First-principles data

We ran r2SCAN+rVV10 on Si(100)-p(2×2) + 13.5 H/nm², adsorbed on the bare buckled-dimer surface (1.18 nm² supercell) (remark: a rebuilt layer, which a real surface needn't reach) and found that its N_broken (back bonds, per cell) is 5. We ran PBEsol on HSE06 geometries on B on Si's site next to interstitial H in 4H-SiC [P63mc] (4H polytype, charge -1, spin 1/2, on the hexagonal site of Si, about C3v symmetry, nucleus: C with 1 H at 1.09 Å and 3 Si at 1.85 Å, 2.8 Å from the atom with the most spin) and found that its carbon-13 contact hyperfine coupling is 23.0 MHz, its dipolar ¹³C hyperfine coupling constant T (A∥ = a_iso + 2T) is 2.79 MHz and its spin-up minus spin-down electron count in the atom's Voronoi cell is 0.022 electrons. We ran DFT-HSE06 on Mg on Si's site next to N on O's site in α-quartz SiO2 [P3221] (charge +2, spin 1/2, about C1 symmetry, nucleus: N with 2 O at 1.31 to 1.47 Å, part of the defect and with the most spin) and found that its PAW-sphere p spin population of the atom is 0.557 electrons. We ran rev-vdW-DF2//r2SCAN+rVV10 on AlMe2Cl adsorbed on hydroxylated bixbyite In2O3(111), with 3.4 bridging OH per nm² (coverage 0.56 per nm², reacted: split into AlCH3Cl (on O) and CH3 (on O), 1 Al-C bond opened) (remark: not checked against measurements; electrons probably enter the slab's conduction band, so it's sensitive to the cell and method; counts from the monomer, though the vapour can be largely dimers; other products may be lower) and found that its reactive adsorption energy E_ads vs. gas-phase adsorbate (more negative = stronger binding) is -3.09 eV. We ran ωB97M-V//ωB97X-D3(BJ) on gaseous AsHBr2 (name: dibromoarsine) and found that its energy of the relaxed cation relative to the cation at the neutral geometry is -0.32 eV and its anion relaxation energy (E_relaxed − E_neutral geometry) is -1.51 eV. When gaseous AsCl2(NCO) (name: dichloro(isocyanato)arsine) is calculated with ωB97X-D3(BJ), the stockholder (Hirshfeld) charge on As is 0.43 e, the net charge on each Cl atom from Hirshfeld population analysis is -0.12 e and the Hirshfeld charge on the isocyanato ligand is -0.18 e. When the aqueous-phase reaction of two molecules of HF with the Si model cluster Si(OH)3-SiH3 that breaks the Si–Si bond (3 additional explicit water molecules, 1 M preassociated etchant, associative pathway) is calculated with LC-ωPBE-D3(BJ)/SMD//B3LYP-D4 (remark: this method missed its lab check), the maximum Gibbs energy rise from the reactants or any minimum to a later transition state at 25 °C is 100.0 kJ/mol and the lg(k/s⁻¹) per bond from Eyring theory at 25 °C and c(preassociated etchant) = 1 mol/L is -4.7. We ran ωB97M-V//ωB97X-D3(BJ) on the gas-phase ion-pair formation e⁻ + PH(iPr) → PH⁻ + iPr⁺ + e⁻ (remark: not checked against measurements) and found that its 0 K thermochemical threshold energy is 8.91 eV. We ran B3LYP-D4/C-PCM on the second transition state in the aqueous cleavage of the Si-O bond of Si(OH)F2-OSiH3 (a cluster model of SiO2) by OH⁻ with N(CH3)4⁺ (3 further explicit waters, etchant at 1 mol/L, its parts already together, associative path; at this point: Si-O breaks) and found that its Si–O distance to the leaving group is 2.552 Å and its magnitude of the imaginary wavenumber is 110 cm-1. We ran r2SCAN+rVV10 on wurtzite-type Al0.67Sc0.33N with zinc substituted on 4.17% and silicon on 4.17% of the cation sites (cell and ions relaxed to zero stress, single Al28Sc16Si2Zn2N48 SQS cell) and found that its CN_eff(Al) is 3.9, its mean bond length around Al is 1.905 Å, its CN_eff(Sc) is 4.0, its mean bond length around Sc is 2.071 Å, its CN_eff(Si) is 3.9 and its mean bond length around Si is 1.785 Å. When an O atom (bonded to 1 In, 1 Ga and 2 Zn; 3.69 Å from the defect) at interstitial H (charge +1; as a hydroxyl; nearest metals Ga at 2.3 Å, Zn at 2.5 Å, Zn at 2.7 Å, In at 2.8 Å and In at 3.5 Å) in amorphous InGaZnO4 (cooled at 270 K/ps) is calculated with DFT-r2SCAN (remark: not checked against measurements; a learned potential made the glass; includes a lasting rearrangement of the glass; without the cell's charged background, about 0.2 eV higher per unit of positive charge; with the core hole its sign may differ), the ΔEB(O 1s, initial state) with respect to the pristine-film O average is -0.20 eV and the initial-state O 1s core-level binding energy shift relative to the same atom in the defect-free structure is 0.19 eV. We ran HSE06 on r2SCAN geometries on an In atom (bonded to 4 O; to 5 O without the defect; 2.59 Å from the defect) at an O vacancy holding one H (charge +1; as H on metal; the missing O was bonded to 3 In and 1 Zn; nearest metals Zn at 1.8 Å, In at 2.2 Å, In at 2.4 Å, In at 2.6 Å and In at 3.2 Å) in a-In–Ga–Zn–O with cation ratio In:Ga:Zn = 2:1:2 (remark: such values missed their lab check, which had only other elements; a learned potential made the glass; the sign means little, as η is near 1) and found that its quadrupole coupling constant C_Q of ¹¹⁵In is 250 MHz. We ran r2SCAN+rVV10 on P42/nmc tetragonal HfO2 containing 6.25% silicon on the metal sites (epitaxially strained to the (111) plane of the polar phase at 0% biaxial strain, in its own lowest-energy orientation, single Hf30Si2O64 SQS) (remark: the tetragonal cell is distorted, and is tetragonal only on average) and found that its volume/cation is 33.28 Å³ and its mean biaxial stress (tension positive) is 3.2 GPa. When the reaction ring-C6* → chain-C6* on Al-terminated θ-CuAl2(001) (chain-C6: a chain of bare carbon atoms, ring-C6: a ring of bare carbon atoms) is calculated with harmonic transition-state theory on RPBE//rev-vdW-DF2 (remark: the surface itself rearranges), the base-10 logarithm of the forward reaction rate constant in s⁻¹ at 200 °C is 1.2, the base-10 logarithm of the forward reaction rate constant in s⁻¹ at 300 °C is 3.4 and the base-10 logarithm of the forward reaction rate constant in s⁻¹ at 400 °C is 5.0. When HfCl4 adsorbed on a full inhibitor layer of (dimethylamino)trimethylsilane (bound by SiMe3(NMe2) + H* → SiC3H9* + C2H7N; 2.7 per nm²), less one molecule per cell, on a-MoO3 surface (4.1 OH nm⁻²) representing the native oxide of molybdenum (surface cell area 1.46 nm²) is calculated with ωB97M-V//r2SCAN+rVV10 (remark: not checked against measurements; one patch of a glass that a learned potential made), the adsorption energy of the intact molecule, negative when bound is -1.24 eV. We ran rev-vdW-DF2 on the elementary step CH3NCH* + * → CH2NCH* + H* on NiSi2(111) with Si termination (remark: this method missed its lab check) and found that its transition-state energy relative to the adsorbed reactant is 1.07 eV.